First-principles data

When the etch step (*Si)3SiCl + MeOH(g) → (*Si)3Si(OCH3) + HCl(g) (MeOH replacing Cl) on Si(111) surface with each topmost Si atom bonded to one Cl atom (lateral cell size: 1.15 nm²) is calculated with transition-state theory on HSE06-D3(BJ)//r2SCAN+rVV10 (remark: r2SCAN+rVV10 missed its lab check on barriers), the log₁₀[r(1 Torr, 25 °C)/s⁻¹] for reaction from the gas phase (r per free site) is -26.9, the log₁₀[r(1 Torr, 250 °C)/s⁻¹] for reaction from the gas phase (r per free site) is -15.1, the log₁₀[r(1 Torr, 600 °C)/s⁻¹] for reaction from the gas phase (r per free site) is -8.6, the log₁₀[k(25 °C)/s⁻¹] for reaction from the adsorbed complex is -19.0 and the log₁₀[k(250 °C)/s⁻¹] for reaction from the adsorbed complex is -6.3.
When the etch step (*O)3SiF + SF4(g) → (*O)2SiF2 + *OSF3 (SF4 breaking the Si-O back bond) on (101)-oriented α-cristobalite SiO2 with 4.9 single surface silanol groups per square nanometer (lateral cell size: 1.63 nm²) is calculated with transition-state theory on r2SCAN+rVV10 (remark: this method missed its lab check on barriers), the log₁₀[r(1 Torr, 25 °C)/s⁻¹] for reaction from the gas phase (r per free site) is -12.0, the log₁₀[r(1 Torr, 250 °C)/s⁻¹] for reaction from the gas phase (r per free site) is -6.7, the log₁₀[r(1 Torr, 600 °C)/s⁻¹] for reaction from the gas phase (r per free site) is -3.6, the log₁₀[k(25 °C)/s⁻¹] for reaction from the adsorbed complex is -9.8, the log₁₀[k(250 °C)/s⁻¹] for reaction from the adsorbed complex is -0.6 and the log₁₀[k(600 °C)/s⁻¹] for reaction from the adsorbed complex is 4.3.